Simulation summary

Crystal & Theory & Remark & Activation barrier from the separately adsorbed reactants [eV] \\
\hline
surface step CH3OH* + F* → CH3O* + HF* on the (0001) face of ruthenium & r2SCAN+rVV10//rev-vdW-DF2 & the same calculation in rev-vdW-DF2 missed its lab check; a lower minimum lies just before the saddle & 0.25 \\